DFT results

PbMn5S6 (space group P3m1); PBEsol; net magnetic moment: 1.92 μB/atom
Ta2MoSi2C5 (space group P3m1), P3m1 ordered phase, 0% dissimilar pairs; rMS-RPBEl; density of states within about 0.4 eV of the Fermi level: 0.357 states/eV per atom
Au2NiSn (space group R3m), [1-100]–[0001] shear strain: +1.8%; r2SCAN; density of states within about 0.2 eV of the Fermi level: 0.521 states/eV per atom; mean Fermi velocity: 6.497 10⁵ m/s; energy relative to the unstrained cell: 0.235 meV/atom; shear stress: 0.239 GPa
ReTiSe4 (space group Cmmm); PBEsol+DMFT; largest lasting moment of a d shell in the paramagnet: 0.114 μB; largest instantaneous moment of a d shell: 1.542 μB; mass enhancement of the quasiparticles: 1.035
Eu2Zn2GeSn (space group P-6m2); PBEsol (remark: doubtful); density of states within about 0.2 eV of the Fermi level: 1.311 states/eV per atom
NaMgSbI6 (space group P312); SevenNet-l3i5+D3(BJ) (machine-learned potential) (remark: without LO-TO splitting); highest zone-center phonon frequency: 200 cm-1
Sn2PtS6 (space group P-3m1); rev-vdW-DF2; formation energy: -0.50 eV/atom
ErAgS2 (space group I4_1md); r2SCAN; net magnetic moment: 0.74 μB/atom
Sr2BiSbO6 (space group R-3); HSE06; formation energy: -2.08 eV/atom
Sn3P4 (space group P-43m), (111) in-plane biaxial strain of -0.8%; DD-RSH-CAM; calculated band gap: 1.32 eV
NiHg8 (space group I4/mmm), at the lattice parameters of NiAu8; PBEsol; mean distance to the nearest neighbour: 2.779 Å; mean distance from the Hg site to its 12 nearest neighbours: 2.853 Å
TaRu5CoAl5 (space group I-4m2); rev-vdW-DF2; density of states within about 0.4 eV of the Fermi level: 0.582 states/eV per atom